DFT results

ωB97M-V//ωB97X-D3(BJ) run on gas-phase dissociation SiI(NMe2)⁺ → SiI⁺ + NMe2 (remark: not checked against measurements) finished: ΔE_diss(0 K) = 2.75 eV
ωB97M-V//ωB97X-D3(BJ) run on F loss from WFCl4⁺ to give WCl4⁺ in the gas phase (remark: not checked against measurements) finished: ΔE_diss(0 K) = 3.65 eV
ωB97M-V//ωB97X-D3(BJ) run on gas-phase dissociation BH2(SiMe3)⁻ → BH(SiMe3) + H⁻ (remark: not checked against measurements) finished: ΔE_diss(0 K) = 4.17 eV
ωB97M-V//ωB97X-D3(BJ) run on gas-phase dissociation Si(nPr)(OMe)⁺ → Si(OMe) + nPr⁺ (rearranged) (remark: not checked against measurements) finished: ΔE_diss(0 K) = 2.47 eV
ωB97M-V//ωB97X-D3(BJ) run on bond cleavage in gaseous SeBr2⁻ yielding SeBr⁻ and a neutral Br atom (remark: not checked against measurements) finished: ΔE_diss(0 K) = 1.93 eV
ωB97M-V//ωB97X-D3(BJ) run on gas-phase dissociation NHEt⁻ → CH2=NH + CH3⁻, parent molecule: ethylaminyl radical (remark: not checked against measurements) finished: ΔE_diss(0 K) = 1.38 eV
ωB97M-V//ωB97X-D3(BJ) run on the gas-phase dissociation ScCl3(AsH3)⁻ → ScCl2(AsH3) + Cl⁻ (remark: not checked against measurements; unsure, as CCSD(T) disagrees) finished: ΔE_diss(0 K) = 2.81 eV
ωB97M-V//ωB97X-D3(BJ) run on reaction MgClI⁺(g) → MgCl(g) + I⁺(g) (remark: not checked against measurements) finished: ΔE_diss(0 K) = 4.08 eV
ωB97M-V//ωB97X-D3(BJ) run on CO⁺ formation by elimination of neutral Mo(CO)(NH3) from gas-phase Mo(CO)2(NH3)⁺ (remark: not checked against measurements; unsure, as CCSD(T) disagrees; a ground state's spin is unsure) finished: ΔE_diss(0 K) = 9.86 eV
ωB97M-V//ωB97X-D3(BJ) run on the gas-phase dissociation RuMeCl3⁻ → RuCl3 + CH3⁻ (remark: not checked against measurements; a ground state's spin is unsure) finished: ΔE_diss(0 K) = 5.38 eV
ωB97M-V//ωB97X-D3(BJ) run on gas-phase reaction CHFCl2⁻ (weakly bound complex) → CHFCl⁻ + Cl (remark: not checked against measurements) finished: ΔE_diss(0 K) = 3.00 eV
ωB97M-V//ωB97X-D3(BJ) run on F loss from CF3COF⁺ to give CF2CFO⁺ in the gas phase, parent molecule: trifluoroacetyl fluoride (remark: not checked against measurements) finished: ΔE_diss(0 K) = 2.25 eV
ωB97M-V//ωB97X-D3(BJ) run on Ti(SH)⁻(g) → Ti⁻(g) + SH(g) (remark: not checked against measurements) finished: ΔE_diss(0 K) = 4.12 eV
ωB97M-V//ωB97X-D3(BJ) run on gas-phase dissociation Si(NH2)(OMe)⁻ → Si(NH2)⁻ + OCH3 (remark: not checked against measurements; a ground state's spin is unsure; more diffuse functions might bind the anion more; the ion is at best metastable) finished: ΔE_diss(0 K) = 4.09 eV
ωB97M-V//ωB97X-D3(BJ) run on gas-phase dissociation IrMe(CO)4⁻ → Ir(CO)4⁻ + CH3 (remark: not checked against measurements) finished: ΔE_diss(0 K) = -0.01 eV
ωB97M-V//ωB97X-D3(BJ) run on gas-phase dissociation MoCp2Br⁺ → MoCp2⁺ + Br (remark: not checked against measurements; a ground state's spin is unsure) finished: ΔE_diss(0 K) = 2.42 eV
ωB97M-V//ωB97X-D3(BJ) run on fragmentation [MoCl]⁺ → [Mo]⁺ + Cl (gas phase) (remark: not checked against measurements) finished: ΔE_diss(0 K) = 2.77 eV
ωB97M-V//ωB97X-D3(BJ) run on gas-phase dissociation BMe(OiPr)⁻ → BMe + OiPr⁻ (remark: not checked against measurements) finished: ΔE_diss(0 K) = 3.11 eV
ωB97M-V//ωB97X-D3(BJ) run on gas-phase dissociation MoCl2(NCMe)⁺ (rearranged) → MoCl(NCMe) + Cl⁺, NCMe: acetonitrile (remark: not checked against measurements; a ground state's spin is unsure) finished: ΔE_diss(0 K) = 9.80 eV
ωB97M-V//ωB97X-D3(BJ) run on gas-phase dissociation SiCpMe⁺ → SiMe⁺ + Cp (remark: not checked against measurements) finished: ΔE_diss(0 K) = 2.73 eV
ωB97M-V//ωB97X-D3(BJ) run on the gas-phase dissociation WHCl⁻ → WH⁻ + Cl (remark: not checked against measurements) finished: ΔE_diss(0 K) = 4.81 eV
ωB97M-V//ωB97X-D3(BJ) run on reaction SiHFCl⁺(g) → SiHF(g) + Cl⁺(g) (remark: not checked against measurements) finished: ΔE_diss(0 K) = 8.33 eV
ωB97M-V//ωB97X-D3(BJ) run on gas-phase dissociation Nb(NtBu)(OH)3⁻ → Nb(OH)3⁻ + NtBu (remark: not checked against measurements) finished: ΔE_diss(0 K) = 5.23 eV
ωB97M-V//ωB97X-D3(BJ) run on gas-phase dissociation BF3(thf)⁺ (in loosely held pieces) → BF2(thf)⁺ + F, thf: tetrahydrofuran (remark: not checked against measurements) finished: ΔE_diss(0 K) = 2.18 eV
ωB97M-V//ωB97X-D3(BJ) run on dissociation of gaseous Ir(SiH3)(CO)⁻ into Ir(CO)⁻ and SiH3 (remark: not checked against measurements; includes a large, rough spin-orbit shift) finished: ΔE_diss(0 K) = 4.01 eV
ωB97M-V//ωB97X-D3(BJ) run on the gas-phase dissociation ZnCl(hfac)⁺ → ZnCl + hfac⁺ (rearranged), hfac: hexafluoroacetylacetonato (remark: not checked against measurements) finished: ΔE_diss(0 K) = 4.23 eV
ωB97M-V//ωB97X-D3(BJ) run on reaction SiF2ClI⁺(g) → SiF2I(g) + Cl⁺(g) (remark: not checked against measurements) finished: ΔE_diss(0 K) = 7.78 eV
ωB97M-V//ωB97X-D3(BJ) run on loss of Cl⁻ from gaseous SiFClBr⁻ to give SiFBr (remark: not checked against measurements) finished: ΔE_diss(0 K) = 2.06 eV
ωB97M-V//ωB97X-D3(BJ) run on gas-phase dissociation iPr⁺ → CMe2 + H⁺, parent molecule: isopropyl radical (remark: not checked against measurements; a ground state's spin is unsure) finished: ΔE_diss(0 K) = 10.51 eV
ωB97M-V//ωB97X-D3(BJ) run on the gas-phase dissociation SnHF⁻ → SnF⁻ + H (remark: not checked against measurements) finished: ΔE_diss(0 K) = 2.62 eV
ωB97M-V//ωB97X-D3(BJ) run on cleavage of the free Sn(O2CH) cation into Sn⁺ and a neutral O2CH fragment (remark: not checked against measurements) finished: ΔE_diss(0 K) = 4.32 eV
ωB97M-V//ωB97X-D3(BJ) run on bond cleavage in gaseous VCl2⁻ yielding VCl⁻ and a neutral Cl atom (remark: not checked against measurements) finished: ΔE_diss(0 K) = 5.13 eV